Within r2SCAN meta-GGA, CsAlPH in P63mc, No. 186 is found to have an energy spacing of the two uppermost valence bands of 0.01 eV.
Within r2SCAN meta-GGA, Ag2Mg2TeO6 in C2/m, No. 12 is found to have an energy spacing of the two uppermost valence bands of 1.17 eV.
LiMgVO4 in Cmcm, No. 63 was studied in r2SCAN meta-GGA, where its energy spacing of the two uppermost valence bands equals 0.06 eV.
KLuP2O7 in P21/c, No. 14 was studied in r2SCAN meta-GGA, where its energy spacing of the two uppermost valence bands equals 0.00 eV.
Within r2SCAN meta-GGA, AgScSe2 in Cm, No. 8 is found to have an energy spacing of the two uppermost valence bands of 0.15 eV.
KLiTmF5 in P21/c, No. 14 was studied in r2SCAN meta-GGA, where its energy spacing of the two uppermost valence bands equals 0.00 eV.
K4BeBi2 in R-3m, No. 166 was studied in r2SCAN+rVV10, where its energy spacing of the two uppermost valence bands equals 0.00 eV.
Within r2SCAN+rVV10, Na2LiLaCl6 in R3, No. 146 is found to have an energy spacing of the two uppermost valence bands of 0.00 eV.